Pd2Ba2TeSeO12 in C2, No. 5 by DFT (PBEsol) => bulk modulus 102 GPa
HfCrF6 in I4/mmm, No. 139, spins alternating (001) planes by DFT (r2SCAN) => unit cell dimension a 5.660 angstrom, c lattice constant 8.515 angstrom, mass density 4.193 g cm⁻³, nearest-neighbor distance averaged over all atoms 1.989 angstrom
ZrMo2SiC4 in P3m1 by MS2 => DOS within ~0.2 eV of EF 0.329 states/eV per atom
urea phase IV (CH4N2O), at 0.5 GPa by rVV10 (remark: without LO-TO splitting) => highest Γ-point phonon frequency 3478 cm⁻¹